Compound & Space group & Method & Theoretical band-gap energy [eV] \\
\hline
Sr4CuAuSb2 & P4/mmm & LDA (VWN) & 0.21 \\